{"compound": "(110) surface of germanium with every outermost atom terminated by a single hydrogen atom", "system": "etch step (*Ge)(*GeH)2GeF + HCl(g) → (*Ge)(*GeH)GeClF + *GeH2 (HCl breaking the Ge-Ge chain bond), periodic slab with a lateral area of 1.36 nm²", "method": "RPBE//r²SCAN+rVV10", "remark": "not checked against measurements", "reactant adsorption energy (negative if bound) [eV]": -0.09, "energy of reaction (infinitely separated reactants to product) [eV]": 1.02}
{"compound": "α-cristobalite SiO2(101) with 4.9 single silanols per nm²", "system": "reaction O-AlBr2* + H → O-AlBr* + HBr (ligand's removal by a hydrogen atom; following O-H* + AlBr3 → O-AlBr2* + HBr; the grafted Al is bonded to one O and one OH of the surface), 1.63 nm² cell", "method": "r²SCAN+rVV10", "remark": "not checked against measurements; no other adsorption site was searched", "reactant adsorption energy (negative if bound) [eV]": -0.10}
{"compound": "β-Si3N4(0001) with 6.0 NH2 and 6.0 NH per nm²", "system": "reaction N-H* + BCl3 → N-BCl2* + HCl (first ligand exchange), 1.50 nm² cell", "method": "rev-vdW-DF2//r²SCAN+rVV10", "remark": "not checked against measurements", "adsorption energy before reaction (negative if bound) [eV]": -1.53, "reaction energy ΔE, separated reactants → separated products [eV]": -0.74, "pre-desorption reaction energy, from separated reactants to adsorbed products [eV]": -0.88, "desorption energy of the gaseous product [eV]": 0.14}
{"compound": "(110) surface of silicon with every outermost atom terminated by a single hydrogen atom", "system": "etch step (*Si)(*SiH)2SiH + HF(g) → (*Si)(*SiH)SiHF + *SiH2 (HF breaking the Si-Si chain bond), periodic slab with a lateral area of 1.25 nm²", "method": "HSE06-D3(BJ)//r²SCAN+rVV10 with a ωB97M-V cluster correction", "remark": "not checked against measurements", "reactant adsorption energy (negative if bound) [eV]": -0.13, "energy of reaction (infinitely separated reactants to product) [eV]": -0.31}
{"compound": "bare anatase TiO2(101)", "system": "etch step *TiCl3 + HCl(g) → *TiCl3-Cl + H (on 1 O) (HCl splitting its H-Cl bond; once the site has reacted with 3 HCl), 1.16 nm² cell", "method": "rev-vdW-DF2//r²SCAN+rVV10", "remark": "not checked against measurements", "adsorption energy before reaction (negative if bound) [eV]": -0.56}
{"compound": "HfF4 in the amorphous phase", "system": "ligand transfer F* + SiCl2(CH3)2 → Cl* + SiFCl(CH3)2, which hands Cl to a top Hf atom (originally bonded to 6 F), lateral cell area of 1.39 nm²", "method": "RPBE//r²SCAN+rVV10", "remark": "not checked against measurements; one site of one small amorphous model", "adsorption energy before reaction (negative if bound) [eV]": 0.05, "overall reaction energy, separated reactants to separated products [eV]": -0.07, "energy of the adsorbed product state with respect to the separated reactants [eV]": 0.28, "product desorption energy [eV]": -0.36}
{"compound": "clean (10-10)-oriented GaN surface", "system": "reaction NH2N(CH3)2(g) → NH2* + N(CH3)2* (dissociative adsorption; NH2 goes to the N atom and N(CH3)2 to the Ga atom) at two top atoms that surface each other across a trough (bare Ga and bare N), 1.32 nm² slab cell", "method": "rev-vdW-DF2//r²SCAN+rVV10", "remark": "not checked against measurements", "adsorption energy before reaction (negative if bound) [eV]": -2.10, "E_rxn (product vs. separated reactants) [eV]": -1.31}
{"compound": "amorphous Al2O3 at zero adsorbate coverage", "system": "ligand transfer O* + NbF5 → O-NbF4* + F*, which hands F to a top Al atom (originally bonded to 3 O), lateral cell area of 1.11 nm²", "method": "RPBE//r²SCAN+rVV10", "remark": "not checked against measurements; a ligand has nearly transferred in the adsorbed state; one patch of a glass that a learned potential made; other bonds change too", "adsorption energy before reaction (negative if bound) [eV]": -1.72}
{"compound": "fluorinated wurtzite ZnO(10-10) with 11.9 F/nm²", "system": "ligand transfer F* + AlH(CH3)2 → H* + AlF(CH3)2, which hands H to a top Zn atom (originally bonded to 4 F and 1 O), lateral cell area of 1.34 nm²", "method": "rev-vdW-DF2//r²SCAN+rVV10", "remark": "not checked against measurements; the surface is metastable, as it has a lower form", "adsorption energy before reaction (negative if bound) [eV]": -1.80, "overall reaction energy, separated reactants to separated products [eV]": -0.88, "energy of the adsorbed product state with respect to the separated reactants [eV]": -2.45, "product desorption energy [eV]": 1.57, "energy of reaction from isolated reactants to desorbed products, with the surface in its most stable structure found [eV]": -0.97}
{"compound": "otherwise H-covered Si(110)", "system": "reaction SiH3CH3(g) → SiH2CH3* + H* (dissociative adsorption) at two bonded surface atoms (bare Ge and bare Ge), 1.25 nm² cell", "method": "HSE06-D3(BJ)//r²SCAN+rVV10 with a CCSD(T) cluster correction", "remark": "not checked against measurements", "adsorption energy before reaction (negative if bound) [eV]": -0.44, "E_rxn (product vs. separated reactants) [eV]": -1.89}
{"compound": "otherwise H-terminated 4H-SiC(0001) with bilayer steps", "system": "reaction SiCl4(g) → SiCl3* + Cl* (dissociative adsorption; SiCl3 goes to the Si atom and Cl to the C atom) at an atom of a step's edge and a top atom bonded to it (bare C and bare Si), 2.62 nm² slab cell", "method": "r²SCAN+rVV10", "remark": "not checked against measurements", "adsorption energy before reaction (negative if bound) [eV]": -0.53, "E_rxn (product vs. separated reactants) [eV]": -0.85}
{"compound": "pristine Ti(0001) surface", "system": "reaction MoCl5 → MoCl4* + Cl* (dissociative adsorption), 1.19 nm² slab cell", "method": "RPBE//r²SCAN+rVV10", "remark": "not checked against measurements; its electronic state is in doubt; r2SCAN+rVV10's magnetism here may be an artefact", "adsorption energy before reaction (negative if bound) [eV]": -6.52, "E_rxn (product vs. separated reactants) [eV]": -8.12}
{"compound": "amorphous InGaZnO4 with 6.9 OH/nm²", "system": "reaction O-W(NtBu)2(NMe2)* + H2O → O-W(NtBu)2(OH)* + HNMe2 (co-reactant's ligand exchange; following O-H* + W(NtBu)2(NMe2)2 → O-W(NtBu)2(NMe2)* + HNMe2; the grafted W is bonded to one O and one OH of the surface), 1.16 nm² slab cell", "method": "rev-vdW-DF2//r²SCAN+rVV10", "remark": "not checked against measurements; one patch of a glass that a learned potential made", "adsorption energy before reaction (negative if bound) [eV]": -0.91, "reaction energy ΔE, separated reactants → separated products [eV]": -0.40, "energy of the separated products relative to the separated reactants, at the best site found [eV]": -0.55, "pre-desorption reaction energy, from separated reactants to adsorbed products [eV]": -0.41, "desorption energy of the gaseous product [eV]": 0.01}
{"compound": "hydroxylated (-111) surface of monoclinic HfO2, bearing 2.3 terminal and 2.3 bridging OH groups per square nanometre", "system": "reaction O-H* + Hf(NEtMe)4 → O-Hf(NEtMe)3* + HNEtMe (first ligand exchange), 1.31 nm² slab cell", "method": "r²SCAN+rVV10", "remark": "not checked against measurements", "adsorption energy before reaction (negative if bound) [eV]": -2.64, "reaction energy ΔE, separated reactants → separated products [eV]": -3.30, "energy of the separated products relative to the separated reactants, at the best site found [eV]": -3.36, "pre-desorption reaction energy, from separated reactants to adsorbed products [eV]": -3.24}